DFT results

Formula; Case; Functional; Remark; Thermochemical threshold E_th(0 K) [eV]
gas-phase dissociative ionization e⁻ + Sn(NEtMe)3 → Sn(NEtMe)2 + NEtMe⁺ (rearranged) + 2 e⁻; -; B2GP-PLYP-D3(BJ)//ωB97X-D3(BJ); not checked against measurements; 5.91
I⁻ production by DEA to gas-phase BClI2 with BClI as the neutral fragment; -; PBE0-D3(BJ)//ωB97X-D3(BJ); not checked against measurements; 0.40
gas-phase ion-pair formation e⁻ + As(vinyl)3 → As(vinyl)2⁺ + C2H3⁻ + e⁻; -; PBE0-D3(BJ)//ωB97X-D3(BJ); not checked against measurements; 9.63
the gas-phase ion-pair formation e⁻ + GaH(NH2)2 → Ga(NH2)2⁺ + H⁻ + e⁻; -; CCSD(T)//ωB97X-D3(BJ); not checked against measurements; 9.51
dissociative electron attachment to gas-phase Si(SiH3)Cl producing SiCl⁻ and SiH3; -; ωB97M-V//ωB97X-D3(BJ); not checked against measurements; 1.36
electron-impact cracking of Sn(SiH3)4 gas to Sn(SiH3)3⁺ + SiH3 + 2e⁻; -; CCSD(T)//ωB97X-D3(BJ); not checked against measurements; 9.56
gas-phase dissociative ionization e⁻ + BuPO3H2 → nBu⁺ (rearranged) + PO(OH)2 + 2 e⁻; parent molecule: butylphosphonic acid; ωB97M-V//ωB97X-D3(BJ); not checked against measurements; 10.89
the gas-phase dissociative ionization e⁻ + MoCp(NH2)2 → Mo(NH2)2 + Cp⁺ + 2 e⁻; -; PBE0-D3(BJ)//ωB97X-D3(BJ); "not checked against measurements; a ground state's spin is unsure"; 11.58
gas-phase dissociative electron attachment e⁻ + Se2 → Se⁻ + Se; parent molecule: diselenium; r²SCAN-D4//ωB97X-D3(BJ); not checked against measurements; 1.61
F atom elimination from NbOF upon gas-phase electron capture to leave the NbO⁻ anion; -; r²SCAN-D4//ωB97X-D3(BJ); not checked against measurements; 4.98
gas-phase dissociative ionization e⁻ + APTES → Si(OEt)3⁺ + NH2CH2CH2CH2 + 2 e⁻; parent molecule: (3-aminopropyl)triethoxysilane; r²SCAN-D4//ωB97X-D3(BJ); not checked against measurements; 9.57
gas-phase dissociative ionization e⁻ + IrCp(CO)(NMe3) → IrCp(CO)⁺ + NMe3 + 2 e⁻; -; PBE0-D3(BJ)//ωB97X-D3(BJ); not checked against measurements; 8.60